Calculated properties

## Ag10In3SnSb2 in Pm, neutral Sb vacancy (next to 5 Ag, 2 In and 2 Sn), 32-atom cell
HSEsol results
density of states within about 0.4 eV of the Fermi level: 0.288 states/eV per atom